Computed values

CH3C(C)C(CH2)CH3 on the (10-15) surface of ruthenium | rev-vdW-DF2 | total net Bader charge summed over the adsorbate atoms -0.72 e | ΔΦ_ads at an area of 1.35 nm² per adsorbate -0.60 eV | highest unscaled harmonic adsorbate frequency ω_max 3065 cm⁻¹
Mo(111) with adsorbed Mo(CH3NCH2)(N(CH3)2) | rev-vdW-DF2 | total net Bader charge summed over the adsorbate atoms -0.79 e | ΔΦ_ads at an area of 1.2 nm² per adsorbate -0.69 eV | highest unscaled harmonic adsorbate frequency ω_max 3005 cm⁻¹
atomic Cl adsorbed on amorphous SiO2 with 4.1 Si-CH3 per nm², coverage 0.69 per nm² | r2SCAN+rVV10 (remark: one small patch, and a learned potential made the glass; at best metastable, as a reacted form is lower in r2SCAN+rVV10) | q_ads (Bader, net) -0.13 e | VL shift upon adsorption 0.08 eV | adsorbate spin magnetic moment from Hirshfeld partitioning (absolute value) 0.79 μB